DFT results

According to r2SCAN, GaAl2N3 (space group Cm) (at 600 K) has a lattice thermal conductivity of 51 W/(m K), an isotopically pure lattice thermal conductivity of 52 W/(m K), a lattice thermal conductivity in 100 nm grains of 21 W/(m K), a lattice thermal diffusivity of 15 mm²/s, an isochoric heat capacity of 3.39 MJ/(m³ K) and a heat capacity weighted anharmonic linewidth percent of frequency of 0.65.
At the r2SCAN level, Ta$_{2}$La$_{2}$SrN$_{6}$ (space group I4/mmm) (at 600 K) shows a lattice thermal conductivity of 2.8 W/(m K), an isotopically pure lattice thermal conductivity of 2.8 W/(m K), a lattice thermal conductivity in 100 nm grains of 2.5 W/(m K), a lattice thermal diffusivity of 1.1 mm²/s, an isochoric heat capacity of 2.52 MJ/(m³ K) and a heat capacity weighted anharmonic linewidth percent of frequency of 6.1.
According to r2SCAN, Na$_{2}$K$_{4}$TeO$_{6}$ (space group P2$_{1}$/c) (at 300 K) has a lattice thermal conductivity of 1.4 W/(m K), an isotopically pure lattice thermal conductivity of 1.4 W/(m K), a lattice thermal conductivity in 100 nm grains of 1.3 W/(m K), a lattice thermal diffusivity of 0.64 mm²/s, an isochoric heat capacity of 2.27 MJ/(m³ K) and a heat capacity weighted anharmonic linewidth percent of frequency of 4.2.
At the r2SCAN+rVV10 level, ordered W$_{0.75}$Mo$_{0.25}$Se$_{2}$ (space group P$\bar{6}$m2) (at 600 K) shows a lattice thermal conductivity (a) of 26 W/(m K), a lattice thermal conductivity (b) of 26 W/(m K) and a lattice thermal conductivity (c) of 0.72 W/(m K).